{"compound": "cubic AsCu3S4", "space_group": "P-43m, cubic", "system": "Ag_As center, sublattice concentration 1/4", "method": "vdW-DF-cx", "remark": "doubtful: it includes the strain energy of another functional's geometry", "substitutional energy [eV]": 0.66}
{"compound": "HfNb3CN2", "space_group": "C2", "system": "Sb substituting for Nb (site 3 of 3), 1 in 15", "method": "N12", "remark": "doubtful: it includes the strain energy of another functional's geometry", "substitutional energy [eV]": 4.37}
{"compound": "monoclinic N2Zr3", "space_group": "C2/m, monoclinic", "system": "Ti_Zr center (site 1 of 2), sublattice concentration 1/21", "method": "r²SCAN", "substitutional energy [eV]": 0.56}
{"compound": "monoclinic MoS2Se6W3", "space_group": "Cm, monoclinic", "system": "Nb_W center (next to 6 Se), sublattice concentration 1/6", "method": "r2SCAN+D3(BJ)", "substitutional energy [eV]": -0.86}
{"compound": "Ga2B2P3Sb", "space_group": "P1", "system": "Te substituting for P (site 2 of 6), 1 in 12", "method": "r²SCAN", "remark": "doubtful", "substitutional energy [eV]": 2.02}
{"compound": "Ti2GaC MAX phase", "space_group": "P63/mmc", "system": "Br substituting for C, 1 in 8", "method": "r2SCAN+SOC", "remark": "doubtful", "substitutional energy [eV]": 3.90}
{"compound": "tetragonal Ca2Cu4MgSi3", "space_group": "P-4m2, tetragonal", "system": "Sb_Si center (4-fold site), sublattice concentration 1/12", "method": "r²SCAN", "substitutional energy [eV]": -0.55}
{"compound": "monoclinic FNaNiO4S", "space_group": "C2/c, monoclinic", "system": "Li_Na center, sublattice concentration 1/4", "method": "GGA-PBEsol", "remark": "not the ground state", "substitutional energy [eV]": -0.05}
{"compound": "cubic Ga3RuSc", "space_group": "Pm-3m, cubic", "system": "Cd_Ga center (14-fold site), sublattice concentration 1/18", "method": "HSE06", "substitutional energy [eV]": 0.36}
{"compound": "tetragonal CdHg4Te5", "space_group": "I-4, tetragonal", "system": "Sb_Te center (next to 4 Hg), sublattice concentration 1/15", "method": "PET-OMat-S (machine-learned potential)", "substitutional energy [eV]": 0.79}
{"compound": "orthorhombic C3Si2Ti", "space_group": "Imm2, orthorhombic", "system": "Ga_Si center, sublattice concentration 1/10", "method": "HSE06", "remark": "doubtful: it includes the strain energy of another functional's geometry", "substitutional energy [eV]": 2.90}
{"compound": "Sn5Ge5Si2", "space_group": "P3m1", "system": "Al substituting for Ge (site 1 of 5), 1 in 15", "method": "MACE-MPA-0 (machine-learned potential)", "substitutional energy [eV]": 0.34}